formula & case & functional & remark & ionization energy [eV] \\
\hline
TiSTe & isolated sheet & BLYP & doubtful & 4.70 \\